Simulation summary

[r²SCAN] Sc2IrCu intermetallic (Fm-3m, #225), W_Sc defect, 1 out of 16: density of states within about 0.4 eV of the Fermi level = 0.588 states/eV per atom
[r²SCAN+D3(BJ)] Hf2PSe2 (R-3m, #166): lattice constant a = 3.695 Å, lattice constant c = 27.66 Å, density = 8.315 g/cm³, mean distance to the nearest neighbour = 2.629 Å, mean spacing of the layers = 9.220 Å
[HSE12s] RuBr3 (ruthenium(III) bromide) (P63/mcm, #193), Vac_Br⁰ defect, cell size N_atoms = 24: density of states within about 0.4 eV of the Fermi level = 0.169 states/eV per atom
[HSE06+D3] TiHf2S4Se2 (C2/m, #12), 2D sheet, thickness 1 layer: calculated band gap = 1.1 eV
[r²SCAN] YSc4Pd5 intermetallic (P4/mmm, #123), (110) facet, 4.7 Å thin film: work function = 3.3 eV
[r²SCAN+D3(BJ)-ATM] BaIrSbO6 (P312), neutral Sb interstitial, 27-atom cell: net spin moment of the cell = 1 μB, largest spin moment on one atom = 0.283 μB
[HSE] Nb2Hf2CN3 (P4/mmm, #123), Mo_Hf defect (next to 6 N), 1 out of 8 (remark: doubtful): substitution energy = 2.8 eV
[PBEsol+DMFT] hafnium zirconium vanadium nitride (HfZr3VN5) (I4mm, #107) (remark: not the ground state): largest lasting moment of a d shell in the paramagnet = 2.279 μB, largest instantaneous moment of a d shell = 2.596 μB